r2SCAN meta-GGA predicts that CdGa4Sb4Se (#8) has a net magnetization of 0.0 Bohr magnetons per atom.

DFT (PBEsol) predicts that Ca4ReN4 (P-1) has a net magnetization of 0.0 Bohr magnetons per atom.

r2SCAN meta-GGA gives Mn3Pd12Ta (#139) a net magnetization of 0.0 Bohr magnetons per atom.

r2SCAN meta-GGA gives C4HfTa3 (#221) a net magnetization of 0.0 Bohr magnetons per atom.

r2SCAN meta-GGA gives Li4ScPd3 (Immm) a net magnetization of 0.0 Bohr magnetons per atom.

DFT (PBEsol) gives N4Ti3Zr (#65) a net magnetization of 0.0 Bohr magnetons per atom.

r2SCAN meta-GGA gives Ge4Pt (#68) a net magnetization of 0.0 Bohr magnetons per atom.

HSEsol gives I3TeTl (#14) a net magnetization of 0.0 Bohr magnetons per atom.

r2SCAN+rVV10 gives GeK2P2 (#72) a net magnetization of 0.0 Bohr magnetons per atom.

DFT (PBEsol) gives Sn3Zr5 (#193) a net magnetization of 0.0 Bohr magnetons per atom.

r2SCAN+U predicts that RaNiO2 (Cmcm) has a net magnetization of 0.0 Bohr magnetons per atom.

r2SCAN meta-GGA predicts that MnSiTb (#62) (remark: 4f moments left out) has a net magnetization of 0.0 Bohr magnetons per atom.

rev-vdW-DF2 gives Ge3Te4 (R3m) a net magnetization of 0.0 Bohr magnetons per atom.

r2SCAN+rVV10 gives Bi2ClCuSe3 (#11) a net magnetization of 0.0 Bohr magnetons per atom.

r2SCAN meta-GGA gives Nb3Co2Si (Fd-3m) a net magnetization of 0.4 Bohr magnetons per atom.

r2SCAN meta-GGA predicts that Mn2P2Ra (#139) has a net magnetization of 0.0 Bohr magnetons per atom.